Simulation summary

RPBE//rev-vdW-DF2 predicts that MoBr$_{4}$ on Si-terminated tetragonal MoSi$_{2}$(112) with 19.4 preadsorbed Mo atoms per nm² (A = 1.24 nm²) (remark: the same calculation in rev-vdW-DF2 missed its lab check on clean surfaces; a bond is so stretched that an adsorbate may be little more than its pieces; an adsorbed state may be short-lived; it may split as it lands) has a binding energy to the surface (negative if bound) of -5.95 eV. rev-vdW-DF2 gives H$_{2}$O$_{2}$ on Rh(111) with 1.9 preadsorbed MeCp ligands per nm² (A = 1.57 nm²) (remark: this method missed its lab check on clean surfaces) a binding energy to the surface (negative if bound) of -0.72 eV. optB88-vdW//rev-vdW-DF2 predicts that atomic I adsorbed on Ru(0001) precovered with 1.9 (MeCp) per nm² (1.59 nm² cell) (remark: the same calculation in rev-vdW-DF2 missed its lab check on clean surfaces) has a binding energy to the surface (negative if bound) of -3.60 eV. r2SCAN+rVV10 predicts that HCOOH on a-HfO$_{2}$ with 6.7 F per nm² (0.84 intact molecules per nm²) (remark: not checked against measurements; one small patch, and a learned potential made the glass; the surface is metastable, as it has a lower form; at best metastable, as a reacted form is lower in r2SCAN+rVV10; a bond of the surface opens) has a ΔE$_{ads}$ (negative means binding) of -1.58 eV. RPBE-D3//r2SCAN+rVV10 gives CH$_{4}$ on GaN(0001) with 0.75 Cl per top Ga atom (0.95 intact molecules per nm²) (remark: not checked against measurements; the slab has an unscreened polarization field) a ΔE$_{ads}$ (negative means binding) of -0.13 eV. RPBE-D3//r2SCAN+rVV10 gives SiMe4 adsorbed on bare GaAs(110) (0.74 intact molecules per nm²) (remark: the same calculation in r2SCAN+rVV10 missed its lab check) a ΔE$_{ads}$ (negative means binding) of -0.41 eV. r2SCAN+rVV10//rev-vdW-DF2 predicts that CH3CH2I adsorbed on Mo(110) precovered with 1.7 C6H6 per nm² (1.75 nm² cell) (remark: the same calculation in rev-vdW-DF2 missed its lab check on clean surfaces) has a binding energy to the surface (negative if bound) of -1.41 eV. optB88-vdW//rev-vdW-DF2 gives SiH$_{3}$N(CH$_{3}$)$_{2}$ on Si-precovered (8.9 nm⁻²), Si-terminated Mo$_{3}$Si(110) (A = 1.35 nm²) (remark: the same calculation in rev-vdW-DF2 missed its lab check on clean surfaces) a binding energy to the surface (negative if bound) of -0.93 eV. optB88-vdW//rev-vdW-DF2 gives Al(CH$_{3}$)$_{2}$F* on Al/Ru-terminated RuAl(110) (remark: the same calculation in rev-vdW-DF2 missed its lab check; some starts fell apart, so it may be short-lived) a binding energy to the surface (negative if bound) of -1.78 eV and an energy of formation from Al(s), CH$_{4}$(g), HF(g) and H$_{2}$(g) of -2.11 eV. rev-vdW-DF2 predicts that Al(C2H5)3 adsorbed on Al-terminated γ-TiAl(110) precovered with 17.5 Al per nm² (1.37 nm² cell) (remark: this method missed its lab check on clean surfaces) has a binding energy to the surface (negative if bound) of -1.09 eV. r2SCAN+rVV10//rev-vdW-DF2 predicts that (CH$_{3}$)$_{3}$CNH$_{2}$ on Cl-precovered Ir(111) (6.8 Cl/nm²) (A = 1.03 nm²) (remark: the same calculation in rev-vdW-DF2 missed its lab check on clean surfaces) has a binding energy to the surface (negative if bound) of -1.61 eV and a change in adsorption energy relative to the clean surface (positive = weaker binding) of 0.22 eV. rev-vdW-DF2//r2SCAN+rVV10 predicts that BCl$_{3}$ on the clean zb-ZnS(110) surface (0.82 intact molecules per nm²) (remark: the same calculation in r2SCAN+rVV10 missed its lab check) has a ΔE$_{ads}$ (negative means binding) of -0.82 eV. rev-vdW-DF2 predicts that Ni(dmap)2 adsorbed on Al/Ni-terminated NiAl(110) precovered with 21.9 Ni per nm² (1.64 nm² cell, dmap: 1-dimethylamino-2-propoxide) (remark: this method missed its lab check on clean surfaces) has a binding energy to the surface (negative if bound) of -2.77 eV. RPBE-D3//r2SCAN+rVV10 gives SnCl$_{4}$ adsorbed on Si(111)-(1×1)-H with monolayer H termination of the top Si atoms (0.87 intact molecules per nm²) (remark: not checked against measurements) a ΔE$_{ads}$ (negative means binding) of -0.33 eV. HSE06-D3//r2SCAN+rVV10 predicts that SiH$_{2}$I$_{2}$-adsorbed hydroxylated bixbyite In$_{2}$O$_{3}$ (111) surface, 3.4 bridging OH groups/nm² (0.56 intact molecules per nm²) (remark: not checked against measurements; at best metastable, as a reacted form is lower in r2SCAN+rVV10) has a ΔE$_{ads}$ (negative means binding) of -1.70 eV. optB88-vdW//rev-vdW-DF2 predicts that Co(acac)2 adsorbed on Si-terminated CoSi2(111) precovered with 8.1 H per nm² (1.49 nm² cell, acac: acetylacetonate) (remark: the same calculation in rev-vdW-DF2 missed its lab check on clean surfaces; the layer has a lower arrangement that the search missed) has a binding energy to the surface (negative if bound) of -2.26 eV. rev-vdW-DF2 predicts that Si$_{3}$H$_{8}$ adsorbed on Si-terminated TaSi$_{2}$(10-12) precovered with 15.7 F per nm² (A = 1.53 nm²) (remark: this method missed its lab check on clean surfaces; the surface itself rearranges; the layer rearranges into a lower form than its reference; an adsorbed state may be short-lived; it may split as it lands; the layer has a lower arrangement that the search missed; the search may have missed a lower arrangement of the layer; may include a further rebuilding of the surface) has a binding energy to the surface (negative if bound) of -0.45 eV. ωB97M-V//r2SCAN+rVV10 gives CO on the α-quartz SiO$_{2}$(10-10) surface with a vicinal silanol density of 7.6 per nm² (0.76 intact molecules per nm²) (remark: the same calculation in r2SCAN+rVV10 missed its lab check) a ΔE$_{ads}$ (negative means binding) of -0.19 eV. HSE06-D3//r2SCAN+rVV10 predicts that CO adsorbed on hydroxylated monoclinic ZrO2(001), with 7.5 bridging OH per nm² (coverage 0.93 per nm², intact) (remark: not checked against measurements) has a ΔE$_{ads}$ (negative means binding) of -0.36 eV. optB88-vdW//rev-vdW-DF2 gives SiH$_{3}$Cl on Ru/Si-terminated RuSi(110) (CsCl type) with 14.4 Si/nm² precoverage (A = 0.97 nm²) (remark: the same calculation in rev-vdW-DF2 missed its lab check on clean surfaces) a binding energy to the surface (negative if bound) of -0.39 eV. r2SCAN+rVV10 gives EtSH adsorbed on AlN(10-10), with one OH on each top Al and one H on each top N (coverage 1.08 per nm², intact) (remark: not checked against measurements; the surface is metastable, as it has a lower form) a ΔE$_{ads}$ (negative means binding) of -0.47 eV. r2SCAN+rVV10//rev-vdW-DF2 predicts that Al(CH3CH(CH2)CH3)2Cl/Al-terminated D0₂₃-ZrAl3(110) (remark: the same calculation in rev-vdW-DF2 missed its lab check; some starts fell apart, so it may be short-lived) has a binding energy to the surface (negative if bound) of -1.77 eV and an energy of formation from Al(s), CH$_{4}$(g), HCl(g) and H$_{2}$(g) of 2.85 eV. rev-vdW-DF2 gives CO$_{2}$ adsorbed on Ni-terminated δ-Ni$_{2}$Si(100) (axes b < a < c) precovered with 5.7 CO per nm² (A = 1.05 nm²) (remark: this method missed its lab check on clean surfaces) a binding energy to the surface (negative if bound) of -0.25 eV. optB88-vdW//rev-vdW-DF2 predicts that AlI3 adsorbed on Al/Cu-terminated θ-CuAl2(101) (remark: the same calculation in rev-vdW-DF2 missed its lab check) has a binding energy to the surface (negative if bound) of -1.97 eV and a formation energy E$_{f}$ with respect to solid aluminum and gaseous HI and H$_{2}$ of -4.93 eV. r2SCAN+rVV10 gives MeOH adsorbed on chlorinated α-Al2O3(0001), with 5.1 terminal Cl and 5.1 bridging OH per nm² (coverage 0.73 per nm², intact) (remark: not checked against measurements) a ΔE$_{ads}$ (negative means binding) of -1.01 eV. r2SCAN+rVV10//rev-vdW-DF2 gives Co(CH2CHCH2)(CO)3 adsorbed on Co/Si-terminated CoSi(100) precovered with 5.1 I per nm² (1.56 nm² cell) (remark: the same calculation in rev-vdW-DF2 missed its lab check on clean surfaces; the slab's lower magnetic state isn't used) a binding energy to the surface (negative if bound) of -0.45 eV. rev-vdW-DF2//r2SCAN+rVV10 gives Sn(NMe2)4 adsorbed on fluorinated bixbyite Y2O3(111), with 3.1 bridging F per nm² (0.52 intact molecules per nm²) (remark: not checked against measurements) a ΔE$_{ads}$ (negative means binding) of -1.88 eV. rev-vdW-DF2//r2SCAN+rVV10 predicts that RuO4 adsorbed on fluorinated rutile TiO2(110), with 5.2 terminal F and 5.2 bridging F per nm² (coverage 0.87 per nm², intact) (remark: not checked against measurements; depends on the slab's thickness; the surface is metastable, as it has a lower form) has a ΔE$_{ads}$ (negative means binding) of -0.23 eV. rev-vdW-DF2 gives cyclo[C(CH$_{3}$)(SiI$_{3}$)CHCHCHCH] species on Si-terminated ZrSi$_{2}$(021) (indexed in the c < a < b cell) (remark: this method missed its lab check) a binding energy to the surface (negative if bound) of -1.27 eV and a formation energy relative to CH$_{4}$(g), SiH$_{4}$(g), HI(g) and H$_{2}$(g) of 3.12 eV. r2SCAN+rVV10 predicts that CH$_{4}$ on the bare TaC(100) surface (0.78 intact molecules per nm²) (remark: this method missed its lab check) has a ΔE$_{ads}$ (negative means binding) of -0.22 eV. ωB97M-V//r2SCAN+rVV10 gives WCl$_{5}$ on clean β-Ga$_{2}$O$_{3}$(010) (0.73 intact molecules per nm²) (remark: not checked against measurements; the surface is metastable, as it has a lower form; at best metastable, as a reacted form is lower in r2SCAN+rVV10; a bond of the surface opens) a ΔE$_{ads}$ (negative means binding) of -4.06 eV. rev-vdW-DF2 gives SiH3CH3 adsorbed on Si-terminated NiSi2(111) precovered with 5.2 CH3 per nm² (1.15 nm² cell) (remark: this method missed its lab check on clean surfaces) a binding energy to the surface (negative if bound) of -0.27 eV and a change in adsorption energy relative to the clean surface (positive = weaker binding) of 0.00 eV.